DFT results

At the r2SCAN+rVV10 level, a C atom (in C5H8O2; bonded to 3 H and C; one of 2 alike) of reacted acetylacetone (enol) (turned into C6H11O2 (with CH3 from the slab, on Si)) on (101)-oriented α-cristobalite SiO2 with 4.9 × 10¹⁴ surface Si-CH3 groups/cm² (coverage = 0.61/nm2) (remark: other products may be lower) shows a carbon–hydrogen bond length of 1.09 Å, a bond length d(C-C) of 1.52 Å and a z − z(top heavy atom of the adsorbate-free surface) of 0.8 Å.